Simulation summary

Q: What does PET-OMat-S (machine-learned potential) give for La5RuSn2 in Pbam, #55?
A: The mean atomic volume is 32.2 A^3/atom.